CCSD(T)//ωB97X-D3(BJ) predicts that the gas-phase ion-pair formation e⁻ + GeMe2(NMe2) → GeMe2⁻ + NMe2⁺ (rearranged) + e⁻ (remark: not checked against measurements) has a thermochemical threshold at 0 K of 7.28 eV. rev-vdW-DF2 gives CH$_3$OH adsorbed on Ru(0001) with a precoverage of 2.9 CH$_2$CHCH$_2$ nm⁻² (supercell area of 1.02 nm²) a longest C-H bond length in the adsorbate of 1.11 Å, a d(C–O) in the adsorbate of 1.43 Å and a d(O–H) in the adsorbate of 0.99 Å. HSE06 ΔSCF on r²SCAN+rVV10 geometries gives an N atom (bonded to 3 C, and to Zr of the surface) of intact adsorbed NMe3 on bare monoclinic ZrO2(-111) (coverage 0.75 per nm²) (remark: not checked against measurements) a core-level N 1s binding-energy shift (relative to N bonded to 3 C in gaseous NMe3) of 0.65 eV. ωB97M-V/SMD//B3LYP-D4 predicts that the aqueous cleavage of the Si-O bond of SiF2-O in the ring SiF2O(SiH2O) (a cluster model of strained SiO2) by F⁻ (3 further explicit waters, etchant at 1 mol/L, associative path) (remark: this method missed its lab check; the change with temperature is unreliable; rough, as its top isn't a saddle) has a largest free energy barrier at 80 °C measured from the reactants or any preceding minimum of 43.7 kJ mol⁻¹ and a per-bond log10 TST rate (rate in s⁻¹) for 1 M etchant at T = 80 °C of 6.4.